Relaxed structures from a DFT study of HfCp2Cl2 adsorbed on bare Cu(111)

They can include metastable forms and reference structures, such as a clean host or a free molecule. Learned potentials proposed many of the starting structures, and made any amorphous part.

A slab (C10Cl2Cu64H10Hf), relaxed in r2SCAN+rVV10 with the first 32 atoms held:
87
Lattice="10.07 0 0 -5.035 8.7209 0 0 0 27" pbc="T T F"
Cu 0 1.454 5
Cu 2.518 1.454 5
Cu 5.035 1.454 5
Cu 7.553 1.454 5
Cu -1.259 3.634 5
Cu 1.259 3.634 5
Cu 3.776 3.634 5
Cu 6.294 3.634 5
Cu -2.518 5.814 5
Cu 0 5.814 5
Cu 2.518 5.814 5
Cu 5.035 5.814 5
Cu -3.776 7.994 5
Cu -1.259 7.994 5
Cu 1.259 7.994 5
Cu 3.776 7.994 5
Cu 1.259 0.727 7.056
Cu 3.776 0.727 7.056
Cu 6.294 0.727 7.056
Cu 8.811 0.727 7.056
Cu 0 2.907 7.056
Cu 2.518 2.907 7.056
Cu 5.035 2.907 7.056
Cu 7.553 2.907 7.056
Cu -1.259 5.087 7.056
Cu 1.259 5.087 7.056
Cu 3.776 5.087 7.056
Cu 6.294 5.087 7.056
Cu -2.518 7.267 7.056
Cu 0 7.267 7.056
Cu 2.518 7.267 7.056
Cu 5.035 7.267 7.056
Cu 2.486 0.016 9.11
Cu 4.991 0.026 9.127
Cu 7.519 0.021 9.087
Cu 10.032 0.024 9.093
Cu 1.221 2.202 9.091
Cu 3.746 2.199 9.112
Cu 6.253 2.197 9.108
Cu 8.778 2.2 9.091
Cu -0.035 4.38 9.093
Cu 2.478 4.381 9.093
Cu 4.996 4.381 9.097
Cu 7.521 4.378 9.089
Cu -1.294 6.564 9.104
Cu 1.223 6.56 9.089
Cu 3.739 6.562 9.094
Cu 6.255 6.564 9.097
Cu -0.045 1.481 11.139
Cu 2.452 1.487 11.117
Cu 7.529 1.475 11.115
Cu -1.3 3.656 11.124
Cu 1.213 3.658 11.137
Cu 3.718 3.68 11.12
Cu 6.255 3.677 11.108
Cu -2.58 5.824 11.106
Cu -0.029 5.824 11.115
Cu 2.474 5.841 11.136
Cu 4.98 5.846 11.134
Cu -3.842 8.024 11.123
Cu 1.236 8.011 11.102
Cu 3.732 8.02 11.135
Cu 4.995 1.49 11.178
Cu -1.314 8.012 11.162
Cl -1.358 7.282 13.65
Cl 5.179 1.923 13.685
H 7.551 0.083 14
H 1.368 6.419 14.264
H 1.716 1.111 14.39
C 2.042 8.43 14.898
C 1.437 7.17 15.038
Hf 4.607 0.145 15.226
C 2.246 1.009 15.328
H 3.24 2.981 15.546
C 3.055 1.993 15.936
H -3.244 7.635 15.925
C 6.908 0.419 16.117
C -2.742 8.566 16.136
H 7.255 1.423 16.314
C 0.876 7.09 16.34
H 0.336 6.248 16.747
C 1.178 8.3 17.016
C 3.64 1.432 17.094
C 3.154 0.099 17.223
H 4.315 1.934 17.771
H -1.636 8.127 18.014
H 0.91 8.544 18.032
